Simulation summary

[r2SCAN and r2SCAN+rVV10] Ag2Al2Te3S (C2): refractive index for light polarized at θ = 88° from z and φ = 180° from x = 2.622, refractive index for light polarized at θ = 2° from z and φ = 0° from x = 2.685, n (E ∥ b) = 2.687
[r2SCAN meta-GGA] MgIn2SnO6 (R3): refractive index for light polarized perpendicular to the c axis = 2.020, refractive index nc (E ∥ c) = 1.971
[r2SCAN meta-GGA] InAl7N8 (Cm, No. 8): n (E ∥ b) = 2.107, refractive index for light polarized at θ = 3° from z and φ = 180° from x = 2.110, refractive index for light polarized at θ = 87° from z and φ = 0° from x = 2.148
[r2SCAN meta-GGA] Cu2InBSe4 (I-4, No. 82): refractive index for light polarized perpendicular to the c axis = 3.047, refractive index nc (E ∥ c) = 3.068
[r2SCAN and r2SCAN+rVV10] ErAgTe2 (P-421m): refractive index for light polarized perpendicular to the c axis = 3.189, refractive index nc (E ∥ c) = 3.055
[r2SCAN and r2SCAN+rVV10] YInS3 (Ama2, No. 40): refractive index na (E ∥ a) = 2.334, n (E ∥ b) = 2.059, refractive index nc (E ∥ c) = 2.351
[r2SCAN meta-GGA] KBS4O12Cl4 (Cc): refractive index for light polarized at θ = 22° from z and φ = 180° from x = 1.463, n (E ∥ b) = 1.469, refractive index for light polarized at θ = 68° from z and φ = 0° from x = 1.511
[r2SCAN meta-GGA] BaPt2S3 (P4_12_12, No. 92): refractive index for light polarized perpendicular to the c axis = 2.661, refractive index nc (E ∥ c) = 2.970
[r2SCAN and r2SCAN+rVV10] Cd5Te4S (R3m, No. 160): refractive index for light polarized perpendicular to the c axis = 2.696, refractive index nc (E ∥ c) = 2.706
[r2SCAN and r2SCAN+rVV10] WMo3Se2S6 (P-6m2): refractive index for light polarized perpendicular to the c axis = 3.845, refractive index nc (E ∥ c) = 2.442
[r2SCAN meta-GGA] Ag3PSe4 (Pmn2_1, No. 31): refractive index na (E ∥ a) = 2.886, n (E ∥ b) = 2.834, refractive index nc (E ∥ c) = 2.874
[r2SCAN and r2SCAN+rVV10] TiP2S6 (R3, No. 146): refractive index for light polarized perpendicular to the c axis = 2.932, refractive index nc (E ∥ c) = 2.290